DFT results

* α-aluminum oxide (R-3c, #167), Ni interstitial defect, 1 × 10^20 defects per cm^3, each with charge +2 and 2 unpaired electrons, no phonon scattering by free carriers: HSE06 (partly with r2SCAN force constants) + T-matrix and Boltzmann transport (remark: the same calculation in r2SCAN missed its lab check on dopants that give free carriers; the defect's scattering is probably a little low; leaves out scattering by the defect's spin or reorientation) average defect scattering rate of 2 THz phonons from the force-constant difference alone 0.86 ns⁻¹, average defect scattering rate of 3 THz phonons from the force-constant difference alone 4.4 ns⁻¹, average defect scattering rate of 4 THz phonons from the force-constant difference alone 15 ns⁻¹, average defect scattering rate of 6 THz phonons from the force-constant difference alone 100 ns⁻¹, average defect scattering rate of 8 THz phonons from the force-constant difference alone 170 ns⁻¹, average defect scattering rate of 12 THz phonons from the force-constant difference alone 190 ns⁻¹
* indium gallium zinc oxide (ZnInGaO4) (R3m, #160), Sc incorporated on the Zn sublattice, modeled as ordered, q = +1 defects at 1E20/cm³, no phonon scattering by electrons or holes: HSE06 (partly with r2SCAN force constants) + T-matrix and Boltzmann transport (remark: the same calculation in r2SCAN missed its lab check on dopants that give free carriers; the defect's scattering is probably a little low; the real, disordered material conducts heat much less well) average defect scattering rate of 0.5 THz phonons from the force-constant difference alone 0.0024 ns⁻¹, average defect scattering rate of 1 THz phonons from the force-constant difference alone 0.029 ns⁻¹, average defect scattering rate of 1.5 THz phonons from the force-constant difference alone 0.16 ns⁻¹, average defect scattering rate of 2 THz phonons from the force-constant difference alone 0.68 ns⁻¹, average defect scattering rate of 3 THz phonons from the force-constant difference alone 21 ns⁻¹, average defect scattering rate of 4 THz phonons from the force-constant difference alone 9.5 ns⁻¹
* bixbyite indium(III) oxide (Ia-3, #206), C incorporated on the O sublattice, q = -1, S = 1/2, n_def = 1 × 10²⁰ cm⁻³, no scattering by free electrons or holes: r2SCAN + T-matrix and Boltzmann transport (remark: this method missed its lab check on dopants that give free carriers; the defect's scattering is probably a little low; leaves out scattering by the defect's spin or reorientation; the change in the bonds probably reaches beyond the atoms calculated) average defect scattering rate of 0.5 THz phonons from the force-constant difference alone 0.029 ns⁻¹, average defect scattering rate of 1 THz phonons from the force-constant difference alone 0.47 ns⁻¹, average defect scattering rate of 1.5 THz phonons from the force-constant difference alone 2.7 ns⁻¹, average defect scattering rate of 2 THz phonons from the force-constant difference alone 10 ns⁻¹, average defect scattering rate of 3 THz phonons from the force-constant difference alone 39 ns⁻¹, average defect scattering rate of 4 THz phonons from the force-constant difference alone 41 ns⁻¹
* beta-gallium(III) oxide, Si incorporated on the Ga sublattice, tetrahedral Ga position, defect charge +1, defect conc. 1E20/cm³, carrier–phonon scattering omitted: r2SCAN + T-matrix and Boltzmann transport (remark: this method missed its lab check on dopants that give free carriers; the defect's scattering is probably a little low; the longest shear waves are probably too slow) average defect scattering rate of 1 THz phonons from the force-constant difference alone 0.15 ns⁻¹
* 3C-SiC (F-43m), La on Si's site, charge -1, no free-carrier scattering, 1e20 defects/cm³: HSE06 (partly with r2SCAN force constants) + T-matrix and Boltzmann transport (remark: the same calculation in r2SCAN missed its lab check on dopants that give free carriers; the defect's scattering is probably a little low; from a small supercell, whose images affect the defect strongly) average defect scattering rate of 2 THz phonons from the force-constant difference alone 0.77 ns⁻¹, average defect scattering rate of 3 THz phonons from the force-constant difference alone 5.2 ns⁻¹, average defect scattering rate of 4 THz phonons from the force-constant difference alone 33 ns⁻¹, average defect scattering rate of 6 THz phonons from the force-constant difference alone 370 ns⁻¹, average defect scattering rate of 8 THz phonons from the force-constant difference alone 150 ns⁻¹, average defect scattering rate of 12 THz phonons from the force-constant difference alone 55 ns⁻¹
* zincblende gallium(III) phosphide (F-43m, #216), O incorporated on the P sublattice, net charge +1 per defect, number density 1 x 10^20/cm^3, scattering by free charge carriers excluded: PBEsol (partly with r2SCAN force constants) + T-matrix and Boltzmann transport (remark: the same calculation in r2SCAN missed its lab check on dopants that give free carriers; the defect's scattering is probably a little low; rough, as an atom is too loosely held to be harmonic) average defect scattering rate of 0.5 THz phonons from the force-constant difference alone 0.19 ns⁻¹, average defect scattering rate of 1 THz phonons from the force-constant difference alone 14 ns⁻¹, average defect scattering rate of 1.5 THz phonons from the force-constant difference alone 61 ns⁻¹, average defect scattering rate of 2 THz phonons from the force-constant difference alone 17 ns⁻¹, average defect scattering rate of 3 THz phonons from the force-constant difference alone 48 ns⁻¹
* cubic diamond (carbon), Sb at a substitutional site, uncharged, spin moment 1 μB per defect, 1e20 defects per cm³: r2SCAN + T-matrix and Boltzmann transport (remark: this method missed its lab check; leaves out scattering by the defect's spin or reorientation; rough, as its electronic state depends on the k-points; the force constants are rough; sensitive to a small gap between the defect's levels) average defect scattering rate of 4 THz phonons from the force-constant difference alone 0.73 ns⁻¹, average defect scattering rate of 6 THz phonons from the force-constant difference alone 4.3 ns⁻¹, average defect scattering rate of 8 THz phonons from the force-constant difference alone 18 ns⁻¹, average defect scattering rate of 12 THz phonons from the force-constant difference alone 220 ns⁻¹, average defect scattering rate of 16 THz phonons from the force-constant difference alone 200 ns⁻¹, average defect scattering rate of 24 THz phonons from the force-constant difference alone 120 ns⁻¹
* cubic aluminium phosphide, Na incorporated on the Al sublattice, net charge -2 per defect, number density 1 x 10^20/cm^3, scattering by free charge carriers excluded: r2SCAN + T-matrix and Boltzmann transport (remark: this method missed its lab check on dopants that give free carriers; the defect's scattering is probably a little low) average defect scattering rate of 1 THz phonons from the force-constant difference alone 0.29 ns⁻¹, average defect scattering rate of 1.5 THz phonons from the force-constant difference alone 2.0 ns⁻¹, average defect scattering rate of 2 THz phonons from the force-constant difference alone 16 ns⁻¹, average defect scattering rate of 3 THz phonons from the force-constant difference alone 100 ns⁻¹, average defect scattering rate of 4 THz phonons from the force-constant difference alone 120 ns⁻¹, average defect scattering rate of 6 THz phonons from the force-constant difference alone 93 ns⁻¹
* cubic indium(III) arsenide (F-43m, #216), Sb incorporated on the In sublattice, net charge +2 per defect, number density 1 x 10^20/cm^3, scattering by free charge carriers excluded: r2SCAN + T-matrix and Boltzmann transport (remark: this method missed its lab check on dopants that give free carriers; the defect's scattering is probably a little low; the host's gap nearly or wholly closes in this functional) average defect scattering rate of 0.5 THz phonons from the force-constant difference alone 0.013 ns⁻¹, average defect scattering rate of 1 THz phonons from the force-constant difference alone 0.47 ns⁻¹, average defect scattering rate of 1.5 THz phonons from the force-constant difference alone 34 ns⁻¹, average defect scattering rate of 2 THz phonons from the force-constant difference alone 34 ns⁻¹
* wurtzite zinc(II) oxide (P63mc, #186), Cu interstitial defect, net charge +1 per defect, number density 1 x 10^20/cm^3, scattering by free charge carriers excluded: HSE06 (partly with r2SCAN force constants) + T-matrix and Boltzmann transport (remark: the same calculation in r2SCAN missed its lab check on dopants that give free carriers; the defect's scattering is probably a little low; the longest shear waves are probably too slow) average defect scattering rate of 0.5 THz phonons from the force-constant difference alone 0.035 ns⁻¹, average defect scattering rate of 1 THz phonons from the force-constant difference alone 0.31 ns⁻¹
* germanium-I, P interstitial defect, net charge +1 per defect, number density 1 x 10^20/cm^3, scattering by free charge carriers excluded: r2SCAN + T-matrix and Boltzmann transport (remark: this method missed its lab check on dopants that give free carriers) average defect scattering rate of 0.5 THz phonons from the force-constant difference alone 1.4 ns⁻¹, average defect scattering rate of 1 THz phonons from the force-constant difference alone 150 ns⁻¹, average defect scattering rate of 1.5 THz phonons from the force-constant difference alone 58 ns⁻¹, average defect scattering rate of 2 THz phonons from the force-constant difference alone 91 ns⁻¹, average defect scattering rate of 3 THz phonons from the force-constant difference alone 73 ns⁻¹, average defect scattering rate of 4 THz phonons from the force-constant difference alone 33 ns⁻¹
* cubic aluminum antimonide, H interstitial defect, net charge -1 per defect, number density 1 x 10^20/cm^3, scattering by free charge carriers excluded: PBEsol (partly with r2SCAN force constants) + T-matrix and Boltzmann transport (remark: the same calculation in r2SCAN missed its lab check on dopants that give free carriers; the defect's scattering is probably a little low) average defect scattering rate of 0.5 THz phonons from the force-constant difference alone 0.049 ns⁻¹, average defect scattering rate of 1 THz phonons from the force-constant difference alone 1.2 ns⁻¹, average defect scattering rate of 1.5 THz phonons from the force-constant difference alone 46 ns⁻¹, average defect scattering rate of 2 THz phonons from the force-constant difference alone 57 ns⁻¹, average defect scattering rate of 3 THz phonons from the force-constant difference alone 50 ns⁻¹
* zinc-blende GaAs (F-43m), P on Ga's site, neutral, 1e20 defects/cm³: HSE06 (partly with r2SCAN force constants) + T-matrix and Boltzmann transport (remark: the same calculation in r2SCAN missed its lab check; from a small supercell, whose images affect the defect strongly; the force constants are rough) average defect scattering rate of 0.5 THz phonons from the force-constant difference alone 1.3 ns⁻¹, average defect scattering rate of 1 THz phonons from the force-constant difference alone 65 ns⁻¹, average defect scattering rate of 1.5 THz phonons from the force-constant difference alone 290 ns⁻¹, average defect scattering rate of 2 THz phonons from the force-constant difference alone 110 ns⁻¹, average defect scattering rate of 3 THz phonons from the force-constant difference alone 46 ns⁻¹, average defect scattering rate of 4 THz phonons from the force-constant difference alone 28 ns⁻¹
* α-gallium(III) nitride, Fe incorporated on the Ga sublattice, neutral defect with 5 unpaired electrons, concentration 1 × 10²⁰ cm⁻³: r2SCAN + T-matrix and Boltzmann transport (remark: this method missed its lab check; leaves out scattering by the defect's spin or reorientation) average defect scattering rate of 1 THz phonons from the force-constant difference alone 0.011 ns⁻¹, average defect scattering rate of 1.5 THz phonons from the force-constant difference alone 0.056 ns⁻¹, average defect scattering rate of 2 THz phonons from the force-constant difference alone 0.17 ns⁻¹, average defect scattering rate of 3 THz phonons from the force-constant difference alone 0.75 ns⁻¹, average defect scattering rate of 4 THz phonons from the force-constant difference alone 2.6 ns⁻¹, average defect scattering rate of 6 THz phonons from the force-constant difference alone 5.5 ns⁻¹
* zincblende aluminum arsenide, H interstitial defect, net charge +1 per defect, number density 1 x 10^20/cm^3, scattering by free charge carriers excluded: r2SCAN + T-matrix and Boltzmann transport (remark: this method missed its lab check on dopants that give free carriers; the defect's scattering is probably a little low; rough, as an atom is too loosely held to be harmonic) average defect scattering rate of 0.5 THz phonons from the force-constant difference alone 0.077 ns⁻¹, average defect scattering rate of 1 THz phonons from the force-constant difference alone 1.9 ns⁻¹, average defect scattering rate of 1.5 THz phonons from the force-constant difference alone 26 ns⁻¹, average defect scattering rate of 2 THz phonons from the force-constant difference alone 140 ns⁻¹, average defect scattering rate of 3 THz phonons from the force-constant difference alone 57 ns⁻¹, average defect scattering rate of 4 THz phonons from the force-constant difference alone 31 ns⁻¹
* periclase (magnesia), C incorporated on the O sublattice, neutral defect with 2 unpaired electrons, concentration 1 × 10²⁰ cm⁻³: PBEsol (partly with r2SCAN force constants) + T-matrix and Boltzmann transport (remark: the same calculation in r2SCAN missed its lab check; leaves out scattering by the defect's spin or reorientation; the change in the bonds probably reaches beyond the atoms calculated) average defect scattering rate of 2 THz phonons from the force-constant difference alone 0.55 ns⁻¹, average defect scattering rate of 3 THz phonons from the force-constant difference alone 3.0 ns⁻¹, average defect scattering rate of 4 THz phonons from the force-constant difference alone 11 ns⁻¹, average defect scattering rate of 6 THz phonons from the force-constant difference alone 57 ns⁻¹, average defect scattering rate of 8 THz phonons from the force-constant difference alone 95 ns⁻¹, average defect scattering rate of 12 THz phonons from the force-constant difference alone 120 ns⁻¹
* w-aluminum nitride, Fe incorporated on the Al sublattice, 1 × 10^20 defects per cm^3, each with charge +1 and 4 unpaired electrons, no phonon scattering by free carriers: HSE06 (partly with r2SCAN force constants) + T-matrix and Boltzmann transport (remark: the same calculation in r2SCAN missed its lab check on dopants that give free carriers; the defect's scattering is probably a little low; leaves out scattering by the defect's spin or reorientation) average defect scattering rate of 2 THz phonons from the force-constant difference alone 0.71 ns⁻¹, average defect scattering rate of 3 THz phonons from the force-constant difference alone 3.5 ns⁻¹, average defect scattering rate of 4 THz phonons from the force-constant difference alone 11 ns⁻¹, average defect scattering rate of 6 THz phonons from the force-constant difference alone 48 ns⁻¹, average defect scattering rate of 8 THz phonons from the force-constant difference alone 57 ns⁻¹, average defect scattering rate of 12 THz phonons from the force-constant difference alone 71 ns⁻¹
* diamond cubic silicon, N at a substitutional site, 1E20 defects/cm3 of charge -1, N relaxes away from the ideal site, phonon scattering by carriers not included: PBEsol (partly with r2SCAN force constants) + T-matrix and Boltzmann transport (remark: the same calculation in r2SCAN missed its lab check on dopants that give free carriers; from a small supercell, whose images affect the defect strongly; sensitive to a small gap between the defect's levels) average defect scattering rate of 1 THz phonons from the force-constant difference alone 0.95 ns⁻¹, average defect scattering rate of 1.5 THz phonons from the force-constant difference alone 7.8 ns⁻¹, average defect scattering rate of 2 THz phonons from the force-constant difference alone 69 ns⁻¹, average defect scattering rate of 3 THz phonons from the force-constant difference alone 130 ns⁻¹, average defect scattering rate of 4 THz phonons from the force-constant difference alone 100 ns⁻¹, average defect scattering rate of 6 THz phonons from the force-constant difference alone 150 ns⁻¹
* cassiterite (stannic oxide), Mo incorporated on the Sn sublattice, net charge +2 per defect, number density 1 x 10^20/cm^3, scattering by free charge carriers excluded: r2SCAN + T-matrix and Boltzmann transport (remark: this method missed its lab check on dopants that give free carriers; the defect's scattering is probably a little low; the change in the bonds probably reaches beyond the atoms calculated) average defect scattering rate of 1.5 THz phonons from the force-constant difference alone 1.7 ns⁻¹, average defect scattering rate of 2 THz phonons from the force-constant difference alone 54 ns⁻¹, average defect scattering rate of 3 THz phonons from the force-constant difference alone 65 ns⁻¹, average defect scattering rate of 4 THz phonons from the force-constant difference alone 73 ns⁻¹, average defect scattering rate of 6 THz phonons from the force-constant difference alone 64 ns⁻¹, average defect scattering rate of 8 THz phonons from the force-constant difference alone 120 ns⁻¹
* c-boron arsenide, Hf incorporated on the B sublattice, 1E20 defects/cm3 of charge +1, Hf relaxes away from the ideal site, phonon scattering by carriers not included: HSE06 (partly with r2SCAN force constants) + T-matrix and Boltzmann transport (remark: the same calculation in r2SCAN missed its lab check on dopants that give free carriers; from a small supercell, whose images affect the defect strongly) average defect scattering rate of 1.5 THz phonons from the force-constant difference alone 0.74 ns⁻¹, average defect scattering rate of 2 THz phonons from the force-constant difference alone 2.6 ns⁻¹, average defect scattering rate of 3 THz phonons from the force-constant difference alone 21 ns⁻¹, average defect scattering rate of 4 THz phonons from the force-constant difference alone 150 ns⁻¹, average defect scattering rate of 6 THz phonons from the force-constant difference alone 94 ns⁻¹, average defect scattering rate of 8 THz phonons from the force-constant difference alone 87 ns⁻¹
* zinc-blende GeSi (F-43m), Zn on Si's site, ordered model, charge -2, no free-carrier scattering, 1e20 defects/cm³: PBEsol (partly with r2SCAN force constants) + T-matrix and Boltzmann transport (remark: the same calculation in r2SCAN missed its lab check on dopants that give free carriers; the real, disordered material conducts heat much less well) average defect scattering rate of 0.5 THz phonons from the force-constant difference alone 0.013 ns⁻¹, average defect scattering rate of 1 THz phonons from the force-constant difference alone 0.23 ns⁻¹, average defect scattering rate of 1.5 THz phonons from the force-constant difference alone 1.6 ns⁻¹, average defect scattering rate of 2 THz phonons from the force-constant difference alone 19 ns⁻¹, average defect scattering rate of 3 THz phonons from the force-constant difference alone 67 ns⁻¹, average defect scattering rate of 4 THz phonons from the force-constant difference alone 49 ns⁻¹
* zinc-blende InP (F-43m), Li on In's site, charge -2, no free-carrier scattering, 1e20 defects/cm³: r2SCAN + T-matrix and Boltzmann transport (remark: this method missed its lab check on dopants that give free carriers; the defect's scattering is probably a little low; the change in the bonds probably reaches beyond the atoms calculated) average defect scattering rate of 0.5 THz phonons from the force-constant difference alone 0.068 ns⁻¹, average defect scattering rate of 1 THz phonons from the force-constant difference alone 1.8 ns⁻¹, average defect scattering rate of 1.5 THz phonons from the force-constant difference alone 27 ns⁻¹, average defect scattering rate of 2 THz phonons from the force-constant difference alone 49 ns⁻¹, average defect scattering rate of 3 THz phonons from the force-constant difference alone 47 ns⁻¹
* monoclinic HfO2 (P21/c), Zr on Hf's site, neutral, 1e20 defects/cm³: PBEsol (partly with r2SCAN force constants) + T-matrix and Boltzmann transport (remark: the same calculation in r2SCAN missed its lab check; the host's anharmonic force constants fit less well than usual) average defect scattering rate of 1.5 THz phonons from the force-constant difference alone 0.017 ns⁻¹, average defect scattering rate of 2 THz phonons from the force-constant difference alone 0.050 ns⁻¹, average defect scattering rate of 3 THz phonons from the force-constant difference alone 0.28 ns⁻¹, average defect scattering rate of 4 THz phonons from the force-constant difference alone 0.66 ns⁻¹, average defect scattering rate of 6 THz phonons from the force-constant difference alone 0.72 ns⁻¹, average defect scattering rate of 8 THz phonons from the force-constant difference alone 3.5 ns⁻¹